DFT results

RbHgI3 [P21/c] by HSE06 -> calculated E_gap 3.08 eV